Computed values

Compound & Symmetry & System & Method & Result \\
\hline
fluorite thorium dioxide & - & -2.25% uniaxial strain along [111], other dimensions held & r2SCAN & E(ε) − E(0) 7.837 meV per atom; uniaxial tensile stress (negative in compression) -7.401 GPa \\
AlGaBaSe₄ & P4/nbm & +0.75% biaxial strain in the (001) plane & rVV10 & E(ε) − E(0) 0.613 meV per atom; mean in-plane stress σ_∥ (positive = tensile) 0.431 GPa \\
Li (lithium) & Im-3m & -1.2% uniaxial strain along [001] & PET-OMAD-S (machine-learned potential) & E(ε) − E(0) -0.023 meV per atom; uniaxial tensile stress (negative in compression) 0.005 GPa \\
Ba₂CaWO₆ (barium calcium tungstate) & C2/m & +2% uniaxial strain along [001], other dimensions held & PET-OMat-S (machine-learned potential) & E(ε) − E(0) 3.449 meV per atom; uniaxial tensile stress (negative in compression) 3.519 GPa \\
Ag₂CuC₃N₃S₃ & Cm & +1.2% biaxial strain in the (001) plane & BEEF-vdW & E(ε) − E(0) 0.484 meV per atom; mean in-plane stress σ_∥ (positive = tensile) 0.392 GPa \\
Nb₂Ba₂O₇ & C2/m & +3% uniaxial strain along [010] & PBEsol & E(ε) − E(0) 1.249 meV per atom; uniaxial tensile stress (negative in compression) 0.708 GPa \\
MgZn5O6 & P-3m1 & +1% uniaxial strain along [0001], other dimensions held & r2SCAN & E(ε) − E(0) 0.976 meV per atom; uniaxial tensile stress (negative in compression) 3.228 GPa \\
LiZnPO₄ (lithium zinc phosphate) & I-4 & +0.5% uniaxial strain along [100] & MACE-MPA-0 (machine-learned potential) & E(ε) − E(0) 0.059 meV per atom; uniaxial tensile stress (negative in compression) 0.307 GPa \\
RuNbSb half-Heusler & - & -3.6% biaxial strain in the (001) plane & MACE-MPA-0 (machine-learned potential) & E(ε) − E(0) 61.88 meV per atom; mean in-plane stress σ_∥ (positive = tensile) -14.11 GPa \\
Ta₂O₅ (tantalum pentoxide) & Cmmm & +3% shear strain between [001] and [100] & PBEsol+D3(BJ)-ATM & E(ε) − E(0) 2.404 meV per atom; shear stress 1.879 GPa \\
HfCuLiBr₆ & R3 & +2.25% shear strain between [1-100] and [0001] & r2SCAN+D3(BJ) & E(ε) − E(0) 0.235 meV per atom; shear stress 0.125 GPa \\
Al₂O₃ (alumina) & R3m & +3% biaxial strain in the (0001) plane, other dimensions held & rigid-ion Morse (force field) & E(ε) − E(0) 29.33 meV per atom; mean in-plane stress σ_∥ (positive = tensile) 16.57 GPa \\
CaSr₂O₃ & P-3m1 & -0.5% biaxial strain in the (0001) plane & PBEsol & E(ε) − E(0) 0.590 meV per atom; mean in-plane stress σ_∥ (positive = tensile) -1.009 GPa \\
NaIn2I3 & Immm & -4.5% biaxial strain in the (010) plane, other dimensions held & r2SCAN & E(ε) − E(0) 26.15 meV per atom; mean in-plane stress σ_∥ (positive = tensile) -2.702 GPa \\
anticotunnite lithium oxide & - & +2.4% biaxial strain in the (001) plane, other dimensions held & r2SCAN+D3(BJ)-ATM & E(ε) − E(0) 5.634 meV per atom; mean in-plane stress σ_∥ (positive = tensile) 4.809 GPa \\
HgNa₂SiS₄ & I-42m & -3% uniaxial strain along [110] & PBEsol & E(ε) − E(0) 4.299 meV per atom; uniaxial tensile stress (negative in compression) -1.919 GPa \\
fergusonite lutetium niobate & C2/c & -1% biaxial strain in the (001) plane & PET-MAD-S 1.6 (machine-learned potential) & E(ε) − E(0) 1.883 meV per atom; mean in-plane stress σ_∥ (positive = tensile) -2.643 GPa \\
Pd₂Nb & Immm & -3% biaxial strain in the (100) plane, other dimensions held & PET-OMat-S (machine-learned potential) & E(ε) − E(0) 41.54 meV per atom; mean in-plane stress σ_∥ (positive = tensile) -15.28 GPa \\
In₂RbKAs₂O & Cm & +2.25% shear strain between [010] and [100] & WC & E(ε) − E(0) 0.777 meV per atom; shear stress 0.406 GPa \\
rock-salt magnesium selenide & Fm-3m & +2.4% uniaxial strain along [001] & PBEsol+D3 & E(ε) − E(0) 4.371 meV per atom; uniaxial tensile stress (negative in compression) 2.808 GPa \\
Na₂GeBr₂Cl₂ & Cmmm & +2% uniaxial strain along [010] & r2SCAN & E(ε) − E(0) 1.084 meV per atom; uniaxial tensile stress (negative in compression) 0.629 GPa \\
SnGe₃S₂Se₂ & R3m & -1.5% biaxial strain in the (0001) plane & SG4 & E(ε) − E(0) 3.218 meV per atom; mean in-plane stress σ_∥ (positive = tensile) -1.558 GPa \\
Mg₄GeSe₅ & I4/m & +1% biaxial strain in the (001) plane & LDA & E(ε) − E(0) 1.875 meV per atom; mean in-plane stress σ_∥ (positive = tensile) 1.536 GPa \\
As2SSe2 & R-3m & -1.5% biaxial strain in the (0001) plane & SevenNet-l3i5+D3(BJ) (machine-learned potential) & E(ε) − E(0) 2.628 meV per atom; mean in-plane stress σ_∥ (positive = tensile) -1.384 GPa \\